At the PBEsol on r2SCAN+rVV10 geometries level, (001)-oriented polar orthorhombic Hf0.5Zr0.5O2 (space group Pca2_1) between short-circuited titanium-terminated TiN(111) electrodes (8 cation planes thick, ordered alloy, rock-salt TiN strained to fit the film, abrupt single-domain model, polarization counted from cubic fluorite, with 1/6 O removed for each outermost cation at its top interface) (remark: not checked against measurements; a band edge is near the Fermi level in r2SCAN+rVV10, so carriers may spill into the film; electrons in the film probably pin an interface's barrier; such voltages were far off in lab checks, mostly with the wrong sign) shows a built-in potential difference at zero D field (electron SBH, top minus bottom) of 0.02 V.